When PtAg2 (space group I4/mmm, No. 139) is calculated with HSE12+SOC, the density of states within about 0.2 eV of the Fermi level is 0.277 states/eV per atom and the mean Fermi velocity is 11.69 10⁵ m/s.